Task: estimate the HSE06 hybrid DFT result for Na2SrV2O7 (R32).
Answer: computed smallest direct gap 5.19 eV and computed band gap in the presence of spin-orbit coupling 5.16 eV

Task: estimate the HSE06 hybrid DFT result for KPrP4O12 (C2/c, no. 15) (remark: 4f levels left out).
Answer: computed smallest direct gap 7.41 eV

Task: estimate the HSE06 hybrid DFT result for TlHfPS5 (P-1, no. 2).
Answer: computed smallest direct gap 2.91 eV, computed band gap in the presence of spin-orbit coupling 2.69 eV and computed smallest direct gap including spin–orbit coupling (SOC) 2.90 eV

Q: What does GW (G0W0@r²SCAN) give for IrSiTe (P21/c, no. 14)?
A: The computed smallest direct gap is 1.68 eV, the quasiparticle weight at the valence band maximum is 0.78, the QP weight at the CBM is 0.78, the computed band gap in the presence of spin-orbit coupling is 1.44 eV and the computed smallest direct gap including spin–orbit coupling (SOC) is 1.66 eV.

Task: estimate the HSE06 hybrid DFT result for SbP2O7 (Pna21, no. 33).
Answer: computed smallest direct gap 4.00 eV, computed band gap in the presence of spin-orbit coupling 3.98 eV and computed smallest direct gap including spin–orbit coupling (SOC) 4.00 eV

Q: What does HSE06 hybrid DFT give for InB3O6 (C2, no. 5)?
A: The computed smallest direct gap is 5.59 eV and the computed band gap in the presence of spin-orbit coupling is 5.28 eV.

Q: What does HSE06 hybrid DFT give for C18H24F12N8NiP2 (P-1, no. 2)?
A: The computed smallest direct gap is 4.28 eV and the computed band gap in the presence of spin-orbit coupling is 4.25 eV.

Task: estimate the HSE06 hybrid DFT result for potassium lithium tin sulfide (KLiSnS2) (C2/m, no. 12).
Answer: computed smallest direct gap 2.43 eV, computed band gap in the presence of spin-orbit coupling 2.42 eV and computed smallest direct gap including spin–orbit coupling (SOC) 2.42 eV

Q: What does HSE06 hybrid DFT give for Nd6CdSi2S14 (P3, no. 143) (remark: 4f levels left out)?
A: The computed smallest direct gap is 2.76 eV.

Q: What does HSE06 hybrid DFT give for strontium gadolinium chromium oxide (SrGdCrO4) (I4mm, no. 107)?
A: The computed smallest direct gap is 4.28 eV.

Q: What does HSE06 hybrid DFT give for silver indium fluoride (Ag6InF12) (R-3, no. 148)?
A: The computed smallest direct gap is 0.33 eV.

Q: What does HSE06 hybrid DFT give for Na2ZnCl4 (Pnma)?
A: The computed smallest direct gap is 6.14 eV and the computed band gap in the presence of spin-orbit coupling is 6.11 eV.

Task: estimate the HSE06 hybrid DFT result for RbAgNpTe3 (Cmcm).
Answer: computed smallest direct gap 1.42 eV

Q: What does HSE06 hybrid DFT give for Rb2NaZrOF5 (I4mm, no. 107)?
A: The computed smallest direct gap is 6.93 eV and the computed band gap in the presence of spin-orbit coupling is 6.91 eV.

Q: What does r2SCAN meta-GGA give for Na2HoIO6 (P21/c, no. 14) (remark: 4f levels left out)?
A: The computed smallest direct gap is 3.50 eV, the computed band gap in the presence of spin-orbit coupling is 3.48 eV and the computed smallest direct gap including spin–orbit coupling (SOC) is 3.50 eV.

Task: estimate the HSE06 hybrid DFT result for cesium potassium cadmium chloride (Cs3K3CdCl8) (R-3m, no. 166).
Answer: computed smallest direct gap 5.41 eV and computed band gap in the presence of spin-orbit coupling 5.36 eV